Computed values

According to r2SCAN, V5Re6Si (vanadium rhenium silicide) (space group Cmmm) has a D(E) averaged from about 0.4 eV below to about 0.4 eV above EF of 0.428 states/eV per atom.